Calculations on O₃ on the α-cristobalite SiO₂(101) facet with 4.9 Cl atoms per nm² (0.61 intact molecules per nm²) with ωB97M-V//r2SCAN+rVV10 (remark: not checked against measurements; at best metastable, as a reacted form is lower in r2SCAN+rVV10) yield an electronic adsorption energy ΔE_ads, exothermic negative of -0.25 eV.

Calculations on a C atom (bonded to 3 H and C; 3.5 Å above the adsorbate-free surface's top heavy atom; one of 3 alike) of intact adsorbed SiH2(NEt2)2 on clean (0001) surface of β-Si₃N₄ (surface concentration Γ = 0.67 nm⁻²) with r2SCAN ΔSCF on r2SCAN+rVV10 geometries (remark: its lab check passed, but had no case like this; the surface is metastable, as it has a lower form; partly dissociated, with a bond stretched by over 18%; at best metastable, as a reacted form is lower) yield a BE(C 1s) relative to E_vac of the surface prior to adsorption (single-line experimental calibration) of 290.81 eV.